DFT results

compound & space group & system & functional & remark & result \\
\hline
Ta4W3Ir & Pmmm & Hf substituting for Ta (next to 8 W), 4.17% Hf & PBEsol & - & D(E) averaged from about 0.4 eV below to about 0.4 eV above E$_{F}$ 0.531 states/eV per atom \\
Pd$_{2}$Au$_{3}$CuSn$_{6}$ & C2/m & - & PBEsol & - & D(E) averaged from about 0.4 eV below to about 0.4 eV above E$_{F}$ 0.359 states/eV per atom \\
In$_{2}$AlSb$_{3}$ & P1 & - & r2SCAN & - & D(E) averaged from about 0.4 eV below to about 0.4 eV above E$_{F}$ 0.364 states/eV per atom \\
W3Mo3RuIr & R3 & Cu substituting for Ir, 1 in 4 & HSE12 & - & D(E) averaged from about 0.4 eV below to about 0.4 eV above E$_{F}$ 0.666 states/eV per atom \\
ScZrTiAl & P4/nmm & neutral Zr-on-Al antisite, 32-atom cell & PBEsol & - & D(E) averaged from about 0.4 eV below to about 0.4 eV above E$_{F}$ 1.103 states/eV per atom \\
Al$_{2}$PN & P4/mmm & - & LAK & - & D(E) averaged from about 0.4 eV below to about 0.4 eV above E$_{F}$ 0.139 states/eV per atom; AlN–AlP mixing energy (Fm$\bar{3}$m endmembers as reference) 643.4 meV atom⁻¹ \\
IrCu$_{2}$Al$_{9}$ & P4/mmm & neutral Al vacancy (VAl) (site 3 of 4), 48-atom supercell & r2SCAN+SOC & - & D(E) averaged from about 0.4 eV below to about 0.4 eV above E$_{F}$ 0.331 states/eV per atom \\
HfZr$_{2}$TiN$_{4}$ & C2/m & neutral Ti vacancy (VTi), 32-atom supercell & optPBE-vdW & - & D(E) averaged from about 0.4 eV below to about 0.4 eV above E$_{F}$ 0.319 states/eV per atom \\
B20 PtAl & P2$_{1}$3 & Cu replacing Al (CuAl), 1 out of 16 & HSE06 & - & D(E) averaged from about 0.4 eV below to about 0.4 eV above E$_{F}$ 0.269 states/eV per atom \\
LaY2Ni9 & R-3m & - & BEEF-vdW & doubtful: the average over energy may be far from the value at the Fermi level itself, and can even change the other way & D(E) averaged from about 0.4 eV below to about 0.4 eV above E$_{F}$ 1.002 states/eV per atom \\
ScV$_{3}$B$_{8}$ & P6/mmm & neutral B vacancy (Vac$_{B}$) (site 2 of 2), 48-atom supercell & HISS & - & D(E) averaged from about 0.4 eV below to about 0.4 eV above E$_{F}$ 0.227 states/eV per atom \\
Ca$_{3}$Au$_{2}$Zn$_{2}$Sb$_{4}$ & P$\bar{3}$m1 & Mg replacing Ca (MgCa) (12-fold site), 1 out of 9 & HSE06 & - & D(E) averaged from about 0.4 eV below to about 0.4 eV above E$_{F}$ 0.096 states/eV per atom \\
V$_{2}$Ru$_{3}$ & I4/mmm & - & MS0 & - & D(E) averaged from about 0.4 eV below to about 0.4 eV above E$_{F}$ 0.709 states/eV per atom \\
Pt$_{5}$Al & P$\bar{6}$2m & neutral H interstitial (H$_{i}$), 36-atom supercell & r2SCAN & - & D(E) averaged from about 0.4 eV below to about 0.4 eV above E$_{F}$ 0.844 states/eV per atom \\
Ag$_{5}$BiTe$_{6}$ & C2/m & - & PBEsol & - & D(E) averaged from about 0.4 eV below to about 0.4 eV above E$_{F}$ 0.516 states/eV per atom; modulus of rigidity (Hill average) 21.86 GPa; VRH Young's modulus 59.31 GPa; Poisson's ratio (Voigt–Reuss–Hill average) 0.357; longitudinal sound velocity v$_{l}$ (polycrystalline) 3.420 km s⁻¹; polycrystalline transverse sound velocity 1.614 km s⁻¹ \\
η-Fe$_{5}$Si$_{3}$ & - & Rh replacing Si (RhSi), Rh doping level: 8.33% & PBEsol & - & D(E) averaged from about 0.4 eV below to about 0.4 eV above E$_{F}$ 0.907 states/eV per atom; spin polarisation of the electronic states near the Fermi level -31.31 %; net μ$_{spin}$ per cell 32.92 μ_B; largest local spin magnetic moment μ$_{spin}$ 2.327 μ_B \\
Ti$_{3}$ZnC$_{2}$ & P6$_{3}$/mmc & neutral Zn vacancy (VZn), 48-atom supercell & r2SCAN & - & D(E) averaged from about 0.4 eV below to about 0.4 eV above E$_{F}$ 0.451 states/eV per atom \\
ZrTi$_{3}$Au$_{4}$ & P4mm & - & PBEsol & - & D(E) averaged from about 0.4 eV below to about 0.4 eV above E$_{F}$ 0.602 states/eV per atom \\
Ca$_{2}$LaIn$_{9}$ & P4/mmm & Cd replacing In (CdIn) (site 4 of 4), 1 out of 18 & vdW-DF-C09 & - & D(E) averaged from about 0.4 eV below to about 0.4 eV above E$_{F}$ 0.500 states/eV per atom \\
Ta4NbMo2C7 & Cm & neutral Mo-on-Ta antisite (site 3 of 4), 42-atom cell & GAM & - & D(E) averaged from about 0.4 eV below to about 0.4 eV above E$_{F}$ 0.384 states/eV per atom \\
MgPd2Cu & P4/mmm & - & PBEsol & - & D(E) averaged from about 0.4 eV below to about 0.4 eV above E$_{F}$ 0.265 states/eV per atom \\
Ni$_{3}$Au$_{3}$Te$_{8}$ & R$\bar{3}$m & Ga replacing Au (GaAu) (4-fold site), 1 out of 6 & r2SCAN & - & D(E) averaged from about 0.4 eV below to about 0.4 eV above E$_{F}$ 0.601 states/eV per atom \\
Zr$_{4}$NiSi$_{4}$ & C2/m & - & OFR2 & doubtful: the average over energy may be far from the value at the Fermi level itself, and can even change the other way & D(E) averaged from about 0.4 eV below to about 0.4 eV above E$_{F}$ 0.472 states/eV per atom \\
Ti$_{3}$Si & Cmcm & Ga replacing Si (GaSi), 1 out of 8 & PBEsol & - & D(E) averaged from about 0.4 eV below to about 0.4 eV above E$_{F}$ 1.002 states/eV per atom \\